[PBEsol on rescaled r2SCAN geometries] Rh (Fm-3m, cubic), free-standing (110) slab, 0.67 nm thick,, slab of 5 atomic layers, ordered H adlayer (9.8 atoms/nm²) on the top surface, 300 K, transport along [001] (remark: not checked against measurements; functionals differ widely on its moments): ballistic conductance per width (Fermi level shifted by -0.2 eV) = 9.48 G₀/nm, ballistic conductance per width (Fermi level shifted by -0.1 eV) = 9.04 G₀/nm, ballistic conductance per width (Fermi level shifted by +0.1 eV) = 12.0 G₀/nm, ballistic conductance per width (Fermi level shifted by +0.2 eV) = 12.7 G₀/nm
[PBEsol ΔSCF on r2SCAN+rVV10 geometries] dried amorphous SiO2, with strained, exposed Si and 1.4 free OH per nm², C atom (in C7H6O; bonded to H and 2 C; one of 5 alike) of reacted benzaldehyde (inserted into a surface Si-O bond), coverage 0.69 per nm² (remark: not checked against measurements; one small patch, and a learned potential made the glass; the surface is metastable, as it has a lower form; other products may be lower): core-level C 1s binding-energy shift (relative to C bonded to H and 2 C in gaseous benzaldehyde, 1.39 and 1.39 Å from its heavy neighbours) = -1.02 eV
[r2SCAN+rVV10 with PBEsol's Born charges and ε∞] perovskite CdZrO3, stress-free, space group R3c, pseudocubic axes a ≤ b ≤ c, single domain at 0 K and fixed strain (remark: not checked against measurements): permittivity between fields of ±1 MV/cm (along c) = 27.1, polarization induced by 1 MV/cm (along c, in the stiffer sense) = 2.26 μC/cm², energy density stored at 1 MV/cm (along c, in the stiffer sense) = 1.09 J/cm³, polarization induced by 1 MV/cm (along c, in the softer sense) = 2.36 μC/cm², energy density stored at 1 MV/cm (along c, in the softer sense) = 1.21 J/cm³
[ωB97M-V//ωB97X-D3(BJ)] gas-phase reaction e + TaCl5(NH3) → TaCl4(NH3) + Cl⁺ + 2e (remark: not checked against measurements): thermochemical threshold energy at 0 K = 16.62 eV
[ωB97M-V//ωB97X-D3(BJ)] gas-phase dissociative ionization e⁻ + Si(OH)2(OMe) → Si(OH)2⁺ + OCH3 + 2 e⁻ (remark: not checked against measurements): thermochemical threshold energy at 0 K = 11.74 eV
[transition-state theory on PBE0-D3(BJ)] gas-phase reaction SiBr4 + HF → SiFBr3 + HBr (remark: not checked against measurements; the barrier from the reactants' complex may be much higher): log10 of the rate per molecule in s⁻¹ under 100 Pa of the co-reactant (200 °C) = -9.8, log10 of the rate per molecule in s⁻¹ under 100 Pa of the co-reactant (300 °C) = -7.4, log10 of the rate per molecule in s⁻¹ under 100 Pa of the co-reactant (400 °C) = -5.8
[r2SCAN+rVV10//rev-vdW-DF2] elementary step COH* → OH* + C* on C54-TiSi2(131) with Si/Ti termination (indexed with a < b < c) (remark: the same calculation in rev-vdW-DF2 missed its lab check; the surface itself rearranges): activation barrier from the adsorbed reactant = 0.29 eV
[DD-PBE0 on r2SCAN geometries] interstitial Mg in amorphous Si2N2O, in charge state 0, mean value across supercells (remark: not checked against measurements; a learned potential made the glass; a lower path may be missing; the guest binds to a flaw of the glass in some cells): barrier to migrate 10 Å from its lowest site = 3.31 eV
[ωB97M-V/SMD//B3LYP-D4] second intermediate in the aqueous cleavage of the Zr-O bond of Zr(OH)3-OSi(OH)3 (a cluster model of a silicate of Zr) by F⁻, 3 further explicit waters, etchant at 1 mol/L, a path on which the metal first binds the new group; at this point: with the bond whole and a new group other than water on the metal: Zr-O Wiberg bond order (bond to the leaving group) = 0.24, intrinsic atomic orbital charge on the central Zr = 1.75 e, intrinsic atomic orbital charge on the leaving O = -0.88 e, Zr-F Wiberg bond order (new bond) = 0.60
[rev-vdW-DF2//r2SCAN+rVV10] initially bare Cu(100), after adsorbing 11.8 Cl per nm², 1.01 nm² cell (remark: a rebuilt layer, which a real surface needn't reach; r2SCAN+rVV10 missed its lab check on level shifts): work function = 5.94 eV, change in work function from the unmodified surface = 1.18 eV
[DFT (PBEsol)] Mo (Im-3m, cubic), substitutional Ga (Mo site) at the 1/2⟨111⟩ dislocation of screw character, b = 1/2⟨111⟩, line direction ⟨111⟩, defect spacing of 8.1 Å along the line (remark: the same calculation in r2SCAN missed its lab check in other metals): binding energy to the dislocation (positive if they attract) = 0.53 eV
[PBEsol on r2SCAN+rVV10 geometries] wurtzite AlN with Gd replacing Al at the 180° domain wall on (11-20), (11-20) armchair IDB, defect in the 0 charge state, 107 Å² of wall per defect, wall constrained to stay flat while moving (remark: not checked against measurements): barrier for the wall to step through the defect (easier direction) = 1.688 eV, barrier for the wall to step through the defect (harder direction) = 1.688 eV, highest overall climb for the wall to pass the defect (easier direction) = 1.987 eV, highest overall climb for the wall to pass the defect (harder direction) = 1.987 eV, barrier for the same area of wall without the defect = 1.873 eV
[binary-encounter-Bethe (BEB) theory on Hartree-Fock orbitals with an ωB97M-V threshold] gaseous Bi(OH), name: hydroxobismuth (remark: not checked against measurements): peak total electron-impact ionization cross section = 6.61 Å², electron energy at the peak of the ionization cross section = 61 eV
[r2SCAN+rVV10//rev-vdW-DF2] dissociation of adsorbed CH2NH2 into adsorbed CH2NH and H on the Al/Ir-terminated IrAl(110) surface (remark: the same calculation in rev-vdW-DF2 missed its lab check): activation barrier from the adsorbed reactant = 1.02 eV
[r2SCAN meta-GGA] Al3Ti (I4/mmm, tetragonal), freestanding NW (wire axis ∥ [100], D = 0.65 nm), D022 structure, 8 atoms per repeat, as Al6Ti2: share of the bulk's bonds lost in the ideal cut (bonds of up to 3.24 Å) = 44 %, share of undercoordinated atoms in the ideal cut = 100 %
[r2SCAN+rVV10] zero-bias junction of w-Al0.67Sc0.33N(0001) with C-terminated TiC(111) on both sides, 8 cation planes thick, ordered alloy with zigzag chains of the rarer cation, rock-salt TiC strained to fit the film, single domain, planes counted from the interface that the polarization points away from (remark: not checked against measurements; the electrode is strained by up to 7.1%; an electrode reconstructed; an interface reacted): out-of-plane polar cation-anion offset in cation plane 1 = 0.88 Å, out-of-plane polar cation-anion offset in cation plane 2 = 0.44 Å, out-of-plane polar cation-anion offset in cation plane 3 = 0.45 Å, out-of-plane polar cation-anion offset in cation plane 4 = 0.45 Å, out-of-plane polar cation-anion offset in cation plane 5 = 0.46 Å, out-of-plane polar cation-anion offset in cation plane 6 = 0.46 Å
[r2SCAN+rVV10//rev-vdW-DF2] reaction Ta(NH3)* → Ta* + NH3* on N-terminated ε-TaN(10-11) (remark: the same calculation in rev-vdW-DF2 missed its lab check): activation barrier from the adsorbed reactant = 1.20 eV
[r2SCAN meta-GGA] oxygen vacancy in amorphous indium–gallium–zinc oxide (In:Ga:Zn atomic ratio 3:1:2), simulation cell of 168 atoms, sample ID 5 (remark: a learned potential made the glass; not checked against measurements; the RPA puts such levels lower in energy): transition level below conduction band (+2/0, between each charge's most stable site) = -0.42 eV
[r2SCAN on HSE06 geometries] Si2N2O (Cmc21), N on O's site next to interstitial H, charge -1, spin 1/2, about Cs symmetry, nucleus: N with 1 H at 1.03 Å and 2 Si at 1.70 Å, part of the defect, 1.7 Å from the atom with the most spin (remark: this charge is never the stable one; in a test radical the isotropic part was over 25% off the all-electron value): isotropic ¹⁴N hyperfine coupling a = 114 MHz, axial ¹⁴N hyperfine coupling b (A∥ = a + 2b) = -0.59 MHz
[PW6B95-D3(BJ)//ωB97X-D3(BJ)] insertion reaction Pt(CH3)2(CO)2 + SiH2 → Pt(SiH2CH3)(CH3)(CO)2 in the gas phase (remark: the same calculation in ωB97M-V missed its lab check on transition metals' reaction enthalpies): reaction enthalpy at 298 K = -315.3 kJ/mol
[r2SCAN-D4/SMD//B3LYP-D4] aqueous cleavage of the Ti-N bond of Ti(OH)3-NHTi(OH)3 (a cluster model of the oxidised surface of a nitride of Ti) by NH2OH (by its O), 3 additional explicit waters, etchant concentration 1 mol/L, via initial coordination of the entering group to the metal (remark: this method missed its lab check; includes the metal's uptake of water; the metal may hold too few waters; forms with a further bridge, which can be much lower, were left out): Gibbs energy of the reactant complex relative to the separated reactants (25 °C) = -26.4 kJ/mol, Gibbs energy of the first intermediate relative to the separated reactants (with the bond whole and a new group other than water on the metal, 25 °C) = -16.1 kJ/mol, Gibbs energy of the second intermediate relative to the separated reactants (with the bond whole and a new group other than water on the metal, 25 °C) = -46.7 kJ/mol, Gibbs energy of the product complex relative to the separated reactants (25 °C) = -118.0 kJ/mol
[HSE06 hybrid DFT] O vacancy near the SiO2/4H-SiC(11-20) interface, 3.0 Å into the amorphous SiO2 from interface 2, at a site bonded to 2 Si, Fermi level at the VBM of 4H-SiC, against O2 molecules (remark: one site in one model; not checked against measurements): formation energy (charge +2) = 5.39 eV, formation energy (charge +1) = 6.11 eV, formation energy (charge 0) = 5.64 eV
[rev-vdW-DF2//r2SCAN+rVV10] bare CoSi2(111) slab with a Si-Co-Si top trilayer, butanethiol adsorbed, 1.10 nm² periodic slab model (remark: not checked against measurements): molecular adsorption energy (negative if bound) = -1.11 eV
[r2SCAN+rVV10] antipolar orthorhombic (Pbca) HfO2 with Zr on 75% of the cation sites, with the dopants filling adjacent cation planes in turn, normal to the polar phase's a axis, supercell of Zr24Hf8O64, σij = 0 for all components: effective coordination number of Zr = 6.8, mean bond length of Zr = 2.149 Å, effective coordination number of Hf = 6.9, mean bond length of Hf = 2.136 Å, effective coordination number of O = 3.5, mean bond length of O = 2.144 Å